H_i in the interface region of Al2O3 on In-terminated InP(001), 4.4 Å into the amorphous Al2O3 from interface 1, the upper cation-terminated (001) face of InP against Al2O3, bonded to 1 O at charge +1, bonded to 2 Al at charge -1 by DFT-HSE06 (remark: one site in one model; this method missed its lab check) => Fermi contact coupling of 1H at the atom carrying the most spin, charge state 0 1438.6 MHz